compound; space group; case; method; remark; result; observed
KLaSe4; P4/nbm; -; DFT (r2SCAN); -; volume 29.1 Å³/atom; -
Ba2Ga3Ge; Fmmm; neutral Ga vacancy; r²SCAN+rVV10; -; change of the net moment by a vacancy 0.00 μB; -
CsI2(001) surface; I4/mmm, #139; -; r²SCAN+rVV10; -; ionization energy 6.45 eV; -
NaNi2Al; P63/mmc; -; DFT (r2SCAN); -; "density 3.76 g/cm³; energy above competing phases 401 meV/atom; cohesive energy 3.48 eV/atom; states at Fermi level 0.56 per eV per atom"; -
Na7Sr8Mn8PdH48; P1; -; DFT (r2SCAN); -; energy of formation -0.33 eV/atom; -
ordered AlSb0.5P0.5; I-42d, #122; -; HSE06+D3; -; calculated band gap 1.74 eV; -
ordered In1.5Ga0.5O3; Ia-3, #206; -; DFT (r2SCAN); -; energy of formation -1.87 eV/atom; -
YZn3(010) surface; Pnma, #62; slab: large; RPBE; -; "adsorption energy of Cl by RPBE -2.40 eV; adsorption energy of OH by RPBE -1.90 eV; adsorption energy of Cl less that of OH by RPBE -0.495 eV"; -
GdBN2; R-3c; (01-12) surface; HSE06, as a correction to r²SCAN+rVV10; about 1.5 eV more on a face of like energy; "ionisation energy by HSE06 3.90 eV; electron affinity by HSE06 0.61 eV"; -
ordered Cd0.125Zn0.875O(001) surface; Cm, #8; -; DFT (r2SCAN); -; surface energy 1.03 J/m2; -
SrMg4Fe3P16O48; P-1, #2; -; r²SCAN+U; -; bulk modulus 63 GPa; -
Sc2Te3; Fddd, #70; -; derived from HSE06, and from the study of doping limits (r²SCAN+rVV10, against HSE06's band edges); -; span between the two doping limits 1.57 eV; -
Sr2LaSbO6; P21/c, #14; -; hybrid DFT (HSE06); -; "calculated least direct gap 5.79 eV; density 5.89 g/cm³; energy above competing phases -6 meV/atom"; Sr2LaSbO6 (cubic, Fm-3m): density = 5.91 g/cm³
LiPdAu2O4; P42/mmc, #131; -; hybrid DFT (HSE06); -; calculated band gap 0.00 eV; -
ZrV2Ga4; I4/mmm, #139; -; r²SCAN+rVV10; -; energy of formation -0.52 eV/atom; -
Li3CuF6(01-12) surface; R-3, #148; -; r²SCAN+U+rVV10; -; surface energy 0.58 J/m2; -